When Ta-substituted β-Ga₂O₃ (C2/m, Ta on Ga sites, Ta/(Ta+Ga) = 8.33 at.%, 3.2×10²¹ cm⁻³) (periodic array of neutral dopants, site beside 6 O, at the undoped r2SCAN lattice, no spin-orbit coupling) is calculated with DFT (r2SCAN) (remark: not checked against measurements; dopant states pin the Fermi level, so the carrier count is an estimate), the mean energy of the lowest majority-spin Ta d level in the conduction band (above the valence band edge) is 3.71 eV, the bottom of the lowest majority-spin Ta d level in the conduction band (above the valence band edge) is 3.32 eV, the top of the lowest majority-spin Ta d level in the conduction band (above the valence band edge) is 3.86 eV, the filling of the lowest majority-spin Ta d level in the conduction band is 100 % and the share on Ta of the lowest majority-spin Ta d level in the conduction band is 75 %.